Calculated properties

At the DFT (r2SCAN) level, WAlCN in P3m1 shows an ab-plane ρ × λ of 22.69 10⁻¹⁶ Ω m² and a ρλ along the c-axis of 28.33 10⁻¹⁶ Ω m². According to DFT-PBEsol, LaIrGa3 in I4mm has an ab-plane ρ × λ of 9.931 10⁻¹⁶ Ω m², a ρλ along the c-axis of 22.62 10⁻¹⁶ Ω m², an isotropic Poisson ratio (VRH) of 0.353, an isotropic aggregate VP of 3.930 km/s, a transverse wave speed cT in a polycrystalline solid of 1.873 km/s and a Debye temperature derived from elastic moduli of 233.3 K.